r2SCAN+rVV10 run on NaPbCu₂Cl₆ (P1, #1) finished: magnetization M = 0.1 μ_B/atom
r2SCAN run on AgCr2Se4 (Fd-3m) finished: magnetization M = 0.8 μ_B/atom
r2SCAN+U run on RaYCuCoO₅ (P4/nmm, #129) finished: magnetization M = 0.0 μ_B/atom
r2SCAN run on Ce₄Pd₁₀In₂₁ (C2/m, #12) finished: magnetization M = 0.1 μ_B/atom
r2SCAN+U run on SrCrAmNbO₆ (F4̄3m, #216) finished: magnetization M = 0.4 μ_B/atom
r2SCAN run on CsRb₂AgF₅ (Immm, #71) finished: magnetization M = 0.1 μ_B/atom
r2SCAN+rVV10 run on Rb₂RuBr₂Cl₄ (I4/mmm, #139) finished: magnetization M = 0.0 μ_B/atom
r2SCAN run on TiIrGe (P6̄m2, #187) finished: magnetization M = 0.0 μ_B/atom
r2SCAN run on Na₂YIrO₆ (P2₁/c, #14) finished: magnetization M = 0.0 μ_B/atom
r2SCAN run on Sr₆Ir(CN₂)₂N₃ (P2₁2₁2, #18) finished: magnetization M = 0.0 μ_B/atom
r2SCAN run on Ba3YRh2O9 (P-3m1) finished: magnetization M = 0.2 μ_B/atom
r2SCAN run on Cr2FeIr (Pmmm) finished: magnetization M = 0.8 μ_B/atom
r2SCAN+rVV10 run on CsInPuSe₃ (P2₁/m, #11) finished: magnetization M = 0.8 μ_B/atom
r2SCAN run on K₂NpIr₃O₁₂ (R3̄m, #166) finished: magnetization M = 0.0 μ_B/atom
r2SCAN run on Ag₃BrF₃ (C2/m, #12) finished: magnetization M = 0.1 μ_B/atom
r2SCAN+rVV10 run on Na₃YbBr₆ (C2, #5) finished: magnetization M = 0.0 μ_B/atom